DFT results

Task: estimate the DFT-r2SCAN result for C substituting for Si at the coincidence CoSi$_2$–Ta interface (Si-terminated CoSi$_2$(111), bcc Ta(110)) (ground-state site, 1 solute atom / 1.22 nm², 5:8 surface-cell match, in-plane rotation 24.7°, strain in Ta 0.5% and -1.5%) (remark: an idealized interface, with no sites tried inside the Ta).
Answer: nearest Co neighbor distance of the C solute 1.85 Å, nearest Si neighbor distance of the C solute 2.11 Å, nearest Ta neighbor distance of the C solute 2.16 Å, C solute charge from Bader analysis -1.28 e and Voronoi volume V$_V$ of solute C 9.8 Å^3